r2SCAN+D3(BJ)-ATM gives ordered Rb0.6Na0.2Li0.2I (space group Imm2) an energy of mixing from Rb3Li2I5 and Rb3Na2I5 in the Immm structure of 5.753 meV/atom.